Calculated properties

With r2SCAN+rVV10 with HSE06 band edges, we obtain for the Ta_i defect in rhombohedral antimony telluride in R-3m, rhombohedral (under the most favourable growth conditions for the dopant, Δμ_Ta = -0.84 eV relative to the elemental phase) (remark: an unsure finite-size correction; a lower state may be missing; not checked against measurements) a formation energy with Fermi level at valence band top (charge +5) of 2.15 eV and a formation energy with Fermi level at valence band top (charge +4) of 2.19 eV.